Simulation summary

α-zinc diphosphide
functional: r²SCAN
heat of formation: -0.33 eV/atom
experiment: formation enthalpy -101.7 kJ/mol (tetragonal, 298 K)

As₇CIn₇S₃₂Si (P1, no. 1)
functional: r²SCAN+rVV10
ρ: 3.38 g/cm³
E_coh: 3.41 eV/atom